Computed values

crystal; system; method; remark; result
homogeneous gas reaction in which VOCl3 and Al(C2H5)3 swap ligands to yield VO(C2H5)Cl2 and Al(C2H5)2Cl; -; PBE0-D3(BJ)//ωB97X-D3(BJ); not checked against measurements; molar reaction enthalpy Δ_rH at T = 298 K -70.6 kJ/mol
vapor-phase conversion of Si(OCH3)4 and NH2 into Si(OCH2)(OCH3)3 and NH3 by an abstraction mechanism; -; ωB97M-V//ωB97X-D3(BJ); -; "molar reaction enthalpy Δ_rH at T = 298 K -43.0 kJ/mol; ΔG_r at 1 bar and 100 °C -48.3 kJ/mol; ΔG_r at 1 bar and 200 °C -50.1 kJ/mol; ΔG_r at 1 bar and 300 °C -52.1 kJ/mol; ΔG_r at 1 bar and 400 °C -54.1 kJ/mol"
homogeneous gas reaction in which InF3 and SiCl4 swap ligands to yield InClF2 and SiCl3F; -; ωB97M-V//ωB97X-D3(BJ); not checked against measurements; "molar reaction enthalpy Δ_rH at T = 298 K -112.7 kJ/mol; ΔG_r at 1 bar and 100 °C -119.5 kJ/mol; ΔG_r at 1 bar and 200 °C -121.3 kJ/mol; ΔG_r at 1 bar and 300 °C -123.0 kJ/mol; ΔG_r at 1 bar and 400 °C -124.7 kJ/mol"
abstraction SiH(CH3)3(g) + Br(g) → SiH(CH2)(CH3)2(g) + HBr(g); -; PW6B95-D3(BJ)//ωB97X-D3(BJ); -; molar reaction enthalpy Δ_rH at T = 298 K 59.9 kJ/mol
the gas-phase protolysis WOCl2I2 + HI → WOClI3 + HCl; -; r²SCAN-D4//ωB97X-D3(BJ); the same calculation in ωB97M-V missed its lab check on transition metals' reaction enthalpies; molar reaction enthalpy Δ_rH at T = 298 K 13.1 kJ/mol
the gas-phase abstraction Al(CH3)2Cl + Br → Al(CH2)(CH3)Cl + HBr; -; PW6B95-D3(BJ)//ωB97X-D3(BJ); -; molar reaction enthalpy Δ_rH at T = 298 K 50.7 kJ/mol
gas-phase oxidative addition of CH3CH2I to Cu(acac) to give Cu(C2H5)(acac)I; acac: acetylacetonate; r²SCAN-D4//ωB97X-D3(BJ); the same calculation in ωB97M-V missed its lab check on transition metals' reaction enthalpies; molar reaction enthalpy Δ_rH at T = 298 K -130.7 kJ/mol
oxidative addition reaction PtCl2(CO)2 + PH3 → PtH(PH2)Cl2(CO)2 in the gas phase; -; PBE0-D3(BJ)//ωB97X-D3(BJ); the same calculation in ωB97M-V missed its lab check on transition metals' reaction enthalpies; molar reaction enthalpy Δ_rH at T = 298 K 79.4 kJ/mol
gas-phase protolysis MoH2(EtCp)2 + HCl → MoH(EtCp)2Cl + H2; -; r²SCAN-D4//ωB97X-D3(BJ); the same calculation in ωB97M-V missed its lab check on transition metals' reaction enthalpies; molar reaction enthalpy Δ_rH at T = 298 K -59.5 kJ/mol
abstraction CoH(PF3)4(g) + H(g) → Co(PF3)4(g) + H2(g); -; r²SCAN-D4//ωB97X-D3(BJ); the same calculation in ωB97M-V missed its lab check on transition metals' reaction enthalpies; molar reaction enthalpy Δ_rH at T = 298 K -130.9 kJ/mol
gas-phase ligand exchange Ru(Me-amd)2(CO)2 + BCl3 → Ru(Me-amd)Cl(CO)2 + BCl2N(C(CH3)(NCH3))(CH3); Me-amd: N,N'-dimethylacetamidinate; PBE0-D3(BJ)//ωB97X-D3(BJ) (ωB97X-V for some structures); not checked against measurements; molar reaction enthalpy Δ_rH at T = 298 K -34.8 kJ/mol
gas-phase oxidative addition TaHCp2 + SiH4 → TaH2(SiH3)Cp2; -; PW6B95-D3(BJ)//ωB97X-D3(BJ); "the same calculation in ωB97M-V missed its lab check on transition metals' reaction enthalpies; strong spin-orbit coupling is left out"; molar reaction enthalpy Δ_rH at T = 298 K -155.9 kJ/mol